First-principles data

## hydroxylated bixbyite In2O3(111), with 3.4 bridging OH per nm², surface In atom (bonded to 5 O, and to Br of the adsorbate; 1.6 Å below the adsorbate-free surface's top heavy atom) beside reacted HBr (split into Br (on In) and H (on O)), coverage 0.56 per nm²
HSE06 ΔSCF on r2SCAN+rVV10 geometries results
remark: its lab check passed, but had no case like this; other products may be lower
core-level In 3d5/2 binding-energy shift (relative to the substrate's own line): 0.64 eV

## one N2 molecule on free-standing graphene with an N_4V_2 defect (a divacancy whose 4 rim atoms are N)
r2SCAN+rVV10 results
remark: r2SCAN+rVV10 missed its lab check on the few such cases measured; one such state, which may not be the lowest
energy relative to the free gas (dissociated and chemisorbed): 4.83 eV

## a-InGaO (In:Ga = 2:1), O atom (bonded to 3 In; 3.51 Å from the defect) at an O vacancy (charge +2; the missing O was bonded to 2 In and 1 Ga; nearest metals Ga at 2.1 Å, In at 2.3 Å, In at 2.4 Å, In at 3.4 Å and In at 3.6 Å)
r²SCAN results
remark: not checked against measurements; a learned potential made the glass; without the cell's charged background, about 0.2 eV higher per unit of positive charge; with the core hole its sign may differ
initial-state O 1s binding-energy shift (relative to its element's mean in the defect-free film): -0.18 eV
initial-state O 1s binding-energy shift (relative to the same atom without the defect): 0.15 eV

## amorphous HfO2 on an amorphous InGa3Zn2O8 substrate, Ga atom (bonded to 4 O at 1.79 to 1.92 Å; 2.3 Å from the defect's centre; 2.0 Å into the amorphous InGa3Zn2O8 from the interface) at an O vacancy with added 2 F (charge 0; 2.4 Å into the amorphous InGa3Zn2O8 from the interface) in a stack
HSE06 ΔSCF results
remark: atoms' shifts narrowly missed their lab check; one small model of the interface
core-level Ga 2p binding-energy shift (relative to the mean line inside the amorphous InGa3Zn2O8 without the defect): -0.17 eV

## β-Si3N4(0001) (NH2: 6.0/nm², NH: 6.0/nm²), reaction N-H* + Nb(OEt)5 → N-Nb(OEt)4* + EtOH (first ligand exchange), 1.50 nm² supercell
r2SCAN+rVV10 results
length of the new Nb-N bond in the product: 1.95 Å

## the gas-phase dissociative ionization e⁻ + PCl2(hmds) → PCl2 + hmds⁺ (rearranged) + 2 e⁻, hmds: bis(trimethylsilyl)amido
B2GP-PLYP-D3(BJ)//ωB97X-D3(BJ) results
remark: not checked against measurements
thermochemical threshold energy at 0 K: 9.27 eV

## N-terminated rock-salt TaN(111) / C11b MoSi2(110) junction, bottom-to-top order, 7:3 surface-cell match, maximum strain 2.6%, 19° twist between close-packed rows of successive crystals
PBEsol + Landauer transport results
remark: the same calculation in r2SCAN missed its lab check on sharp joins of pure metals; an idealized interface; a layer is distorted or partly rebuilt; this functional has a lower form; sensitive to the cell, as the crystal has few channels
specific resistance: 22.0 fΩ m²

## titanium carbide [Fm-3m, no. 225], bound Ar–vacancy pair, with the vacancy on the Ti site,, Ar at Ti vacancy, 5 Ti and 9 C neighbours, host C displaced off lattice sites, vacancy formation included, Ar gas and elemental Ti references
r²SCAN results
remark: not checked against measurements
solution energy (without zero-point energy): 11.23 eV
solution energy (with zero-point energy): 11.28 eV

## (0001) surface of fluorinated α-Al2O3, 10.2 F atoms/nm², ligand transfer F* + HCOOH → HCOO* + HF, which hands HCOO to a top Al atom (originally bonded to 2 O and 2 F), 1.37 nm² surface cell
r2SCAN+rVV10 results
remark: the starting site has a lower form
O-Al distance at the transition state (a bond that the reaction forms): 1.93 Å
H-F distance at the transition state (a bond that the reaction forms): 1.27 Å
H-O distance at the transition state (a bond that the reaction breaks): 1.13 Å
lower bound on the transition state's imaginary frequency: 581 cm-1

## beta-Ga2O3 [C2/m], Fe on Ga's site next to In on Ga's site, charge 0, spin 5/2, on the Ga site with 6 O at a mean 2.00 Å and the Ga site with 6 O at a mean 2.00 Å, about C1 symmetry, nucleus: O with 3 Ga at 1.86 to 2.09 Å and 1 Fe at 2.07 Å, 2.07 Å from the atom with the most spin
DD-PBE0 on HSE06 geometries results
isotropic ¹⁷O hyperfine coupling a: -9.89 MHz
axial ¹⁷O hyperfine coupling b (A∥ = a + 2b): -2.96 MHz
quadrupole coupling eQVzz/h of ¹⁷O: -2.71 MHz
net spin on the atom (in its Voronoi cell): 0.084 electrons

## tantalum nitride [Fm-3m, no. 225], unsupported 0.66-nm-thick nanosheet with (100) faces, made, 3-layer slab
RPBE on rescaled r2SCAN geometries results
remark: not checked against measurements
excess energy over the bulk crystal (0 K): 0.221 eV/atom
excess energy per nominal surface area (0 K): 1.08 J/m²

## low-cristobalite SiO2(101) (single-silanol coverage: 4.9 nm⁻²), band of the O-H stretch of hydrogen-bonded OH bonded to Si (2 modes per cell) at the reacting site before the step Hf-O-H* + GaMe3 → Hf-O-GaMe2* + CH4 (earlier: HfCl4 binds at O-H and loses Cl as HCl, then H2O replaces the grafted group's Cl with OH, releasing HCl (three times)), cell area 1.6 nm²
r2SCAN+rVV10 results
remark: such values missed their lab check in r2SCAN+rVV10
harmonic wavenumber (intensity-weighted mean): 3338 cm-1
harmonic wavenumber with D in place of H: 2438 cm-1

## α-quartz germanium dioxide, aluminum on the germanium site adjacent to aluminum on the germanium site (AlGe–AlGe), charge -1, spin 1/2, about C1 symmetry, nucleus: Ge with 4 O at 1.70 to 1.75 Å, 3.66 Å from the atom with the most spin
PBEsol on HSE06 geometries results
remark: the isotropic part lacks core polarization
isotropic ⁷³Ge hyperfine coupling a: 1.76 MHz
axial ⁷³Ge hyperfine coupling b (A∥ = a + 2b): -0.12 MHz

## a-InZnO (In:Zn = 5:1), O atom (neighbours Zn at 2.01 Å (which has 4 O), In at 2.04 Å (6 O), Zn at 2.07 Å (4 O), In at 2.11 Å (6 O)), quenched structure 6, no defects, broadening of 1 eV, energy axis shifted so the ZnO peak matches experiment
r2SCAN with a full core hole results
remark: not checked against measurements; a learned potential made the glass
peak cross-section of the O K-edge absorption (1st of 3 peaks): 0.83 Mb
peak cross-section of the O K-edge absorption (2nd of 3 peaks): 0.79 Mb
peak cross-section of the O K-edge absorption (3rd of 3 peaks): 0.87 Mb

## the reaction Rh(hfac)(CO)2* → Rh(CF3C(O)CC(CF3)O)(CO)2* + H* on Rh(111) precovered with 10.2 Si per nm², 1.57 nm² cell, hfac: hexafluoroacetylacetonate
RPBE//rev-vdW-DF2 results
remark: the barrier may be too high, as the path starts above the reactants' lowest state; the surface itself rearranges
energy of the transition state relative to the gas-phase reactant: -0.30 eV

## a-InZnO (In:Zn = 1:2), O atom (bonded to 1 In and 3 Zn; 3.53 Å from the defect) (the higher in shift of 2 such) at an O vacancy holding one H (charge +1; as H on metal; the missing O was bonded to 4 Zn; nearest metals Zn at 1.9 Å, Zn at 1.9 Å, Zn at 2.4 Å, Zn at 3.1 Å and Zn at 3.2 Å)
r²SCAN results
remark: not checked against measurements; a learned potential made the glass; without the cell's charged background, about 0.2 eV higher per unit of positive charge; with the core hole its sign may differ
initial-state O 1s binding-energy shift (relative to its element's mean in the defect-free film): 0.21 eV
initial-state O 1s binding-energy shift (relative to the same atom without the defect): 0.23 eV

## molybdenum disilicide [I4/mmm, no. 139], interstitial sulfur atom (S_i), p(S2) = 1 bar, compound formation neglected
PBEsol on rescaled r2SCAN geometries results
remark: not checked against measurements
log10 of the solubility in S atoms per host atom (100 °C): -76.8
log10 of the solubility in S atoms per host atom (400 °C): -44.7
log10 of the solubility in S atoms per host atom (800 °C): -29.8

## boron nitride [P6_3mc, no. 186], mode I cleavage on (10-10), wurtzite phase, interplanar distance 1.47 Å at the cut, each surface terminated by B and N
r²SCAN results
rigid separation energy (at a rigid opening of 0.15 Å): 0.482 J/m²
rigid separation energy (at a rigid opening of 0.3 Å): 1.527 J/m²
rigid separation energy (at a rigid opening of 0.41 Å): 2.420 J/m²
rigid separation energy (at a rigid opening of 0.45 Å): 2.749 J/m²
rigid separation energy (at a rigid opening of 0.6 Å): 3.941 J/m²
rigid separation energy (at a rigid opening of 0.8 Å): 5.304 J/m²

## bare hexagonal La2O3(0001), ordered monolayer of the amine C8H19N (R-NH2 → RNH2*, R = octyl), 3.74 molecules per nm², 2 per cell
r2SCAN+rVV10 on rev-vdW-DF2 geometries results
remark: not checked against measurements
reaction energy per molecule (from the uncoated surface and the gas, negative if favourable): -1.36 eV

## hydrogen transfer from adsorbed CCHCHCHC to the Si-terminated TiSi(210) surface (b < c < a setting) to form adsorbed CCHCCHC
harmonic transition-state theory on optB88-vdW//rev-vdW-DF2 results
remark: the same calculation in rev-vdW-DF2 missed its lab check on barriers
log10 of the forward rate constant in s⁻¹ (200 °C): 1.7
log10 of the forward rate constant in s⁻¹ (300 °C): 3.7
log10 of the forward rate constant in s⁻¹ (400 °C): 5.1
log10 of the backward rate constant in s⁻¹ (300 °C, per site at unit coverages): 5.9

## a-InGaO (In:Ga = 1:5), O atom (bonded to 1 In and 2 Ga at 1.83 to 2.16 Å), no defects, quench #4
r²SCAN results
remark: such values missed their lab check; a learned potential made the glass; the sign means little, as η is near 1
quadrupole coupling C_Q of ¹⁷O: 3.52 MHz
field-gradient asymmetry η: 0.98

## bare (0001)-oriented titanium surface, O atom (in O2Ru; bonded to Ru, and to 3 Ti of the surface; one of 2 alike) of reacted RuO4 (split into ORu (on Ti) and 3 × O (on Ti)), 0.84 nm⁻² coverage
RPBE ΔSCF on r2SCAN+rVV10 geometries results
remark: not checked against measurements; other products may be lower
core-level O 1s binding-energy shift (relative to O bonded to Ru in gaseous RuO4, after adding the adsorbate-free surface's work function): -4.08 eV

## amorphous InGaZnO4, O atom (bonded to 2 In and 1 Ga; 3.94 Å from the defect) at interstitial H (charge +1; as a hydroxyl; nearest metals Ga at 2.3 Å, In at 2.5 Å, Zn at 2.5 Å, In at 2.8 Å and In at 3.4 Å)
HSE06 on r2SCAN geometries results
remark: such values missed their lab check; a learned potential made the glass; includes a lasting rearrangement of the glass
quadrupole coupling C_Q of ¹⁷O: 4.11 MHz

## cation-deficient wurtzite Al0.75Sc0.25N with 2.08% of cation sites vacant to compensate Zr on 6.25% of cation sites, (0001) film under -2% biaxial strain, one quasirandom Al32Sc12Zr3N48 supercell, lowest of the unconstrained polarization-reversal paths found, 48 f.u. reversed
HSE06 on r2SCAN+rVV10 geometries results
remark: not checked against measurements
switching barrier: 66.1 meV per formula unit